Simulation summary

With r2SCAN meta-GGA, we obtain for the (110) O9 P3 Pr1 surface [C2221, No. 20] (PrO-terminated, with 2 O beneath) (remark: 4f levels left out) a position of filled surface states above the valence band edge of 0.58 eV, a depth of empty surface states below the conduction band minimum of 0.47 eV and a scalar surface stress ½ Tr f (positive if tensile) of 0.4 N/m. Calculations on the (311) surface of CaGe(PO4)2 [C2/c] (ending in O over half a plane of O and O) with r2SCAN meta-GGA yield a position of filled surface states above the valence band edge of 0.69 eV, a depth of empty surface states below the conduction band minimum of 0.20 eV and a scalar surface stress ½ Tr f (positive if tensile) of 1.4 N/m. With r2SCAN meta-GGA, we obtain for the (10-10) gamma-MnS surface (MnS-terminated, with MnS beneath) a position of filled surface states above the valence band edge of 0.22 eV and a scalar surface stress ½ Tr f (positive if tensile) of 0.0 N/m. Calculations on the (01-12) surface of CuNiF6 [R-3] (ending in half a plane of F over 2 F and CuNi) with r2SCAN+U yield a position of filled surface states above the valence band edge of 0.68 eV, a depth of empty surface states below the conduction band minimum of 0.41 eV and a scalar surface stress ½ Tr f (positive if tensile) of 0.3 N/m.